(101) surface of α-cristobalite SiO2 with 4.9 Q³ silanols per nm², reaction O-GaEt2* + H2O2 → O-GaEt(OOH)* + C2H6 (co-reactant's ligand exchange; following O-H* + GaEt3 → O-GaEt2* + C2H6; the grafted Ga is bonded to one O and one OH of the surface), cell area 1.63 nm²
functional: transition-state theory on RPBE//r2SCAN+rVV10
remark: r2SCAN+rVV10 missed its lab check on barriers
common logarithm of the rate coefficient in s⁻¹ for reaction from the adsorbed state at T = 100 °C: -3.0
common logarithm of the rate coefficient in s⁻¹ for reaction from the adsorbed state at T = 200 °C: 0.2
common logarithm of the rate coefficient in s⁻¹ for reaction from the adsorbed state at T = 300 °C: 2.4
common logarithm of the rate coefficient in s⁻¹ for reaction from the adsorbed state at T = 400 °C: 3.8